Computed values

| crystal | space group | case | method | remark | result |
|---|---|---|---|---|---|
| Hf(HCl)Cp(NH)Cl adsorbed on Hf/N-terminated HfN(100) | - | - | rev-vdW-DF2 | some starts fell apart, so it may be short-lived | longest C-C bond length in the adsorbate 1.57 Å; length of the longest Hf-Cl bond within the adsorbed species 3.01 Å; chlorine–hydrogen bond length in the adsorbate 1.31 Å; hafnium–nitrogen bond length in the adsorbate 1.99 Å |
| aqueous conversion of [Zr(C9H6NO)(OH)(H2O)4]²⁺ (distorted pentagonal bipyramidal, singlet, ligand bound by 1 phenolic O and 1 ring N) to [Zr(C9H7NO)(OH)2(H2O)4]²⁺ (pentagonal bipyramidal, singlet, ligand bound by 1 phenolic O, protonated at ring N) | - | balanced by liquid water; ligand, in any protonation state: 8-hydroxyquinolinate | r²SCAN-D4/SMD//B3LYP-D4 with no outer waters | not checked against measurements | change in standard Gibbs free energy at 25 °C 2.5 kJ mol⁻¹ |
| the aqueous reaction HF + Si(OH)3(Si(GeH3)(SiH3)2) → SiF(OH)3 + SiH(GeH3)(SiH3)2 | - | undissociated molecules at 1 mol/L in pure water, no explicit solvent | r²SCAN-D4/SMD//B3LYP-D4 | checked against only a few measurements; the continuum hydrates HF too weakly | ΔrG(25 °C) -146.7 kJ mol⁻¹ |
| MoO₂I₂ + SiCl₄ → MoO₂ClI + SiCl₃I TS (ligand exchange, gas phase) | - | on the singlet potential energy surface | ωB97X-D3(BJ) | - | magnitude of the imaginary wavenumber 56 cm-1; sum of Hirshfeld atomic charges Σq over the fragment from reactant 1 0.10 e |
| orthorhombic Hf0.5Zr0.5O2(100) on amorphous SiO2 | - | O vacancy (charge +1; spin moment 1 μB; 4.5 Å into the orthorhombic Hf0.5Zr0.5O2 from the interface; nearest its centre are Zr at 2.2 Å, Hf at 2.2 Å and Hf at 2.4 Å) in a stack | PBEsol on HSE06 geometries | atoms' shifts narrowly missed their lab check; one small model of the interface; the alloy is an ordered stand-in | initial-state O 1s core-level shift (CLS) in binding energy due to the defect for a single atom at 2.8 Å from its centre (lower in value of 2 inequivalent sites there) 0.18 eV; defect-induced O 1s core-level binding energy shift (initial-state approximation, single atom at 2.8 Å from the defect centre, higher-valued of 2 groups there) 0.27 eV; defect-induced O 1s BE shift in the initial-state approximation (one atom, 3.0 Å from the defect center) 0.15 eV; defect-induced Zr 3d BE shift in the initial-state approximation (one atom, 3.2 Å from the defect center) 0.08 eV; defect-induced O 1s BE shift in the initial-state approximation (one atom, 3.2 Å from the defect center) 0.19 eV; mean initial-state O 1s core-electron binding energy shift (ΔCEBE) induced by the defect on 2 atoms lying 3.4 Å from its centre 0.15 eV |
| (112̄0)-oriented AlN surface, otherwise free of adsorbates | - | reaction NH3(g) + Cl* → NH2* + HCl(g) (exchange with a surface group; the molecule's H atom bonds to the surface group's Cl atom, and the rest of the molecule stays on the surface) at a surface Al atom, H adsorbed on a neighboring N atom, simulation cell of 1.07 nm² | HSE06-D3(BJ)//r²SCAN+rVV10 | not checked against measurements | E(pre-reaction complex) − E(surface) − E(gas-phase reactant) -1.85 eV; ΔE_rxn (separated reactants → separated products) 1.01 eV |
| amorphous Si₃N₄ surface carrying 4.3 × 10¹⁴ NH₂/cm² and 4.3 × 10¹⁴ NH/cm² | - | band of the Si-N stretch of NH bonded to Hf and two Si (one mode per cell) at the reacting site after the step N-H* + Hf(NMe2)4 → N-Hf(NMe2)3* + HNMe2, 1.2 nm² supercell | rev-vdW-DF2 | one small patch, and a learned potential made the glass; the product may have lower forms | mean internuclear distance r of the bonds taking part in the stretch 1.780 Å |
| N₂H₄* on Mo(321) at an acac precoverage of 1.8 nm⁻² | - | 1.67 nm² cell, acac: acetylacetonate | optB88-vdW//rev-vdW-DF2 | the same calculation in rev-vdW-DF2 missed its lab check on clean surfaces; the layer has a lower arrangement that the search missed | adsorption energy E_ads (negative = bound) -1.75 eV |
| O interstitial in the interfacial region of Al₂O₃ on As-terminated (001) In₀.₅Ga₀.₅As | - | 0.4 Å into the In0.5Ga0.5As from interface 1, the upper As-terminated (001) face of In0.5Ga0.5As against Al2O3, bonded to 3 Al at charge 0, bonded to 3 Al at charge -2 | TASK | one site in one model; shallow levels aren't counted; the defect moves or rebonds away from this site; its depth differs with its charge | stable defect charge at EF − EV = 0, with EV that of In₀.₅Ga₀.₅As -1 e; stable charge state for the Fermi level at the In₀.₅Ga₀.₅As conduction band minimum -2 e |
| gaseous SiBr2I2 | - | name: dibromodiiodosilane | binary-encounter-Bethe (BEB) theory on G0W0 levels//ωB97X-D3(BJ) | not checked against measurements | electron-impact total ionization cross section (TICS) at 10 eV 0.0204 Å²; electron-impact total ionization cross section (TICS) at 12 eV 1.67 Å²; electron-impact total ionization cross section (TICS) at 15 eV 5.73 Å²; electron-impact total ionization cross section (TICS) at 20 eV 11.5 Å²; electron-impact total ionization cross section (TICS) at 30 eV 18.2 Å²; electron-impact total ionization cross section (TICS) at 50 eV 22.1 Å² |
| gaseous Cr(CO)4(NCMe) | - | name: (acetonitrile)tetracarbonylchromium | ωB97M-V without VV10//ωB97X-D3(BJ) | - | permanent dipole moment 9.31 D |
| zirconium carbide | Fm3̄m | vacancy-mediated migration of gold, substitutional on the C site, paired with V_C | r²SCAN | - | magnetic moment of Au in the lowest-energy state 0 μB; relaxation volume Ω_rel of the lowest-energy state 18.9 Å^3; shortest Au-Zr distance in the lowest-energy state 2.60 Å; shortest Au-C distance in the lowest-energy state 3.33 Å |
| V_O–F complex near the a-Al₂O₃/bixbyite In₂O₃(001) interface | - | a-Al₂O₃ side of interface 2, d = 0.0 Å | HSE | one site in one model; shallow levels aren't counted | most stable charge state from the valence-band maximum to the conduction-band minimum of bixbyite In₂O₃ 1 e |
| non-crystalline In-Ga oxide of metal composition In:Ga = 2:1 | - | O atom (neighbours Ga at 1.86 Å (which has 4 O), Ga at 1.88 Å (4 O), In at 2.08 Å (5 O); 1.87 Å from the defect) at an O vacancy (charge +2; the missing O was bonded to 3 In and 1 Ga; nearest metals Ga at 2.1 Å, In at 2.4 Å, In at 2.6 Å, Ga at 3.2 Å and In at 3.3 Å) | LAK with a full core hole on r²SCAN geometries | such values missed their lab check; a learned potential made the glass | oxygen K-edge absorption threshold shift ΔE relative to the same atom in the absence of the defect 0.39 eV; E_centroid(with defect) − E_centroid(without defect) for the same atom's O K-edge absorption 0.03 eV |
| amorphous SiO₂ slab bearing 4.1 OH per square nanometer of surface | - | band of the bend of OH bonded to Si (the highest in wavenumber of 3 such; one mode per cell) at the reacting site after the step O-H* + SiH3(NiPr2) → O-SiH3* + HNiPr2, 1.5 nm² supercell | GGA-PBEsol | not checked against measurements; one small patch, and a learned potential made the glass; the product may have lower forms | out-of-plane IR intensity per cell 16 km/mol |
| zinc-blende cadmium sulphide | - | tellurium substituting for sulfur, growth conditions chosen to minimise the dopant's formation energy, chemical potentials of 0 eV (Te) and -0.48 eV (S) referenced to the elements | r²SCAN with HSE06 band edges | not checked against measurements | formation energy (charge +2, Fermi level at VBM) 0.29 eV; formation energy (charge +1, Fermi level at VBM) 0.10 eV; formation energy (charge 0, Fermi level at VBM) 0.29 eV; defect formation enthalpy with the Fermi energy at midgap 0.29 eV |
| dissociation of adsorbed CH₃CH₂I into adsorbed CH₂CH₂I and H on CO-precovered Ir(111) (7.8 CO per nm²) | - | 1.03 nm² surface supercell | r²SCAN+rVV10//rev-vdW-DF2 | not checked against measurements; the layer rearranges into a higher form than its reference, and a lower one may exist | reaction energy with each species adsorbed separately 0.44 eV |
| t-Hf₀.₇₅Zr₀.₂₅O₂:Ba (P42/nmc) with 6.25% Ba on the cation sublattice and 3.12% charge-compensating V_O on the O sublattice | - | fully relaxed Hf₂₃Zr₇Ba₂O₆₂ supercell, one special quasi-random structure | GGA-PBEsol | not checked against measurements; the tetragonal cell is distorted, and is tetragonal only on average | average high-frequency dielectric constant ε∞ 5.15 |
| non-crystalline In-Zn oxide of metal composition In:Zn = 2:1 | - | In atom (bonded to 5 O; 2.48 Å from the defect) at an O vacancy (charge +2; the missing O was bonded to 3 In and 1 Zn; nearest metals In at 2.3 Å, In at 2.5 Å, In at 2.6 Å, In at 2.8 Å and Zn at 2.9 Å) | r²SCAN | such values missed their lab check, which had only other elements; a learned potential made the glass; includes a lasting rearrangement of the glass | indium-115 quadrupolar coupling C_Q -187 MHz; electric-field-gradient (EFG) asymmetry η 0.22 |
| zinc-blende SiGe | F-43m | C on Si's site next to a vacancy of Ge, an ordered alloy, net spin 0 μB at charge 0 and 1 μB at charge -1 | DD-r²SCAN | the same atoms are lower as another defect; the spin is unsure; may be a broken-symmetry spin state | mass-weighted atomic displacement between the relaxed 0 and -1 charge states 5.41 amu^½ Å; largest shift in atomic position between the relaxed 0 and -1 charge states 0.52 Å |
| reactant-side complex (gas-phase ligand exchange, WOF₄ + Al(C₂H₅)₃ → WO(C₂H₅)F₃ + Al(C₂H₅)₂F) | - | in the singlet electronic state | ωB97X-D3(BJ) | - | interatomic distance R(W-F) for the bond cleaved during the reaction 1.91 Å; MBO of the W–F bond that breaks in the reaction 0.75; interatomic distance R(Al-C) for the bond cleaved during the reaction 1.99 Å; MBO of the Al–C bond that breaks in the reaction 0.96; distance between the W and C atoms that become bonded in the reaction 3.78 Å; bond order (Mayer) of the W–C bond formed on going from reactants to products 0.00 |
| diffusion of the substitutional Ru–V_Al complex along the [11̄0]-axis Σ3 (111) symmetric tilt grain boundary of IrAl (CsCl type) | - | - | r²SCAN | not checked against measurements; not relaxed in its magnetic state | energy barrier to migration along [11̄0] 1.73 eV; energy barrier to migration along [112̄] 1.73 eV; lowest activation energy for migration along the boundary minus that in the bulk -2.04 eV; migration barrier in the easiest direction minus the bulk's, plus the segregation energy -1.78 eV |
| clean Ru(0001) | - | band of the symmetric W-F stretch of F bonded to Ru and W (one mode per cell) at the reacting site before the step WF5* → WF4* + F* (earlier: WF6 dissociates at its bond to F), 1.0 nm² supercell | r²SCAN+rVV10 | not checked against measurements | out-of-plane IR intensity per cell 5.2 km/mol |
| monoclinic zirconium dioxide | P2₁/c | nitrogen substituting for oxygen next to gallium substituting for zirconium, charge +3, spin 1/2, on the O site with 3 Zr at a mean 2.09 Å, about C1 symmetry, nucleus: O with 1 N at 1.29 Å and 2 Zr at 2.18 to 2.43 Å, 1.29 Å from the atom with the most spin | HSE | - | a_iso(¹⁷O) -24.2 MHz; ¹⁷O dipolar hyperfine coupling T (A∥ = a_iso + 2T) -43.5 MHz; CQ(¹⁷O) -11.6 MHz; EFG asymmetry (Vxx − Vyy)/Vzz 0.54; spin density integrated over the atom's Voronoi cell 0.243 electrons; l = 0 projected spin population in the atom's PAW sphere 0.004 electrons |
| trimolybdenum silicide | Pm3̄n | copper substituting for silicon, element-rich limits at μi = μi(pure element) or where a vacancy formation energy reaches zero, other compounds neglected | PBEsol on r²SCAN geometries | not checked against measurements | heat of solution of bulk copper at the Mo-rich limit 0.12 eV; heat of solution of bulk copper at the Si-rich limit 1.60 eV |
| reaction WH2Cp2* + O* → WH2(Cp)* + cyclo[CH(O)CHCHCHCH]* on W(110) | - | - | harmonic transition-state theory on RPBE//rev-vdW-DF2 | the saddle is only one stage's, and another may be higher; a lower path, on which other bonds change too, may exist; DFT didn't follow the whole path | lg(k_rev/s⁻¹) at 300 °C, site-normalised, unit coverages 1.0 |
| Lu-substituted polar orthorhombic ZrO₂ with Lu on 6.25% of cation sites and 1.56% of the O sites vacant to compensate it | - | (001) film, 0% biaxial strain, Zr₃₀Lu₂O₆₃ SQS cell, homogeneous polarization switching with polar and spacer layers interchanged | r²SCAN | not checked against measurements | switching barrier Eb 34.2 meV per formula unit; energy of the switched state relative to the initial state, with the dopant sites unchanged 13.4 meV per formula unit; spontaneous polarization Ps (half the switched charge along c) 46.6 μC cm⁻² |
| amorphous multicomponent oxide with In, Ga and Zn cations in a mole ratio of 1:1:2 | - | In atom (neighbours O at 2.08, 2.08, 2.21, 2.24, 2.32 and 2.45 Å; nearest metal Zn at 2.96 Å; 7.18 Å from the defect) at an O vacancy holding one H (charge 0; as H on metal; the missing O was bonded to 2 Ga and 1 Zn; nearest metals Ga at 1.5 Å, Zn at 2.0 Å, In at 3.0 Å, Zn at 3.2 Å and Zn at 3.3 Å) | LAK on r²SCAN geometries | a learned potential made the glass; this form is never the stable one in HSE06 | site-projected s spin magnetisation (PAW sphere) 0.002 electrons; p-projected spin density integrated over the atomic PAW sphere 0.002 electrons; net spin of d character in the atom's projector augmented-wave sphere 0.001 electrons |
| surface-hydroxylated m-HfO₂(001) (7.6 OH_br/nm²) | - | C atom (in C11H24HfN3; bonded to 3 H and N; C-N 1.47 Å; one of 2 alike) of reacted HfCp(NMe2)3 (turned into C11H24HfN3 (with H from the slab, on Hf and O)), θ = 0.95 nm⁻² | r²SCAN ΔSCF on r²SCAN+rVV10 geometries | its lab check passed, but had no case like this; other products may be lower | C 1s core-level binding energy (CLBE, from the surface's pre-adsorption vacuum level, aligned to one measured peak) 290.37 eV |
| InGaZnO4 (R3m) with Zr on 4% of the Zn sites (4.9×10²⁰ cm⁻³) | - | crystal with Ga and Zn in separate layers, periodic array of neutral dopants, at the undoped r2SCAN lattice, no spin-orbit coupling | TASK on r²SCAN geometries | the same calculation in HSE06 missed its lab check | calculated change in the gap between the host-like VBM and CBM on doping -0.023 eV |
| bare TiO₂ anatase (101) surface | - | Si atom (bonded to H and 3 C) of intact adsorbed SiHMe3, θ = 0.86 nm⁻² | r²SCAN on r²SCAN+rVV10 geometries | - | Bader atomic charge q(Si) in the electronic ground state 2.77 e; QTAIM charge of Si in the presence of the core hole, including the hole's charge 1.79 e; Bader electron gain ΔN of the adsorbate in response to core ionization (overestimates the transferred charge) 0.10 |
| clean Si(001)-(2×1) | - | neutral S atom on Si's site, surface cell area 2.36 nm² | RPBE//r²SCAN+rVV10 | r2SCAN+rVV10 missed its lab check; the reference's carrier lies at the surface, so it depends on that one's depth | ΔE_seg (L9 → L1, surface layer), <0 favourable -2.94 eV; segregation energy to the 2nd atomic layer from the 9th (negative = energetically favored) -1.04 eV |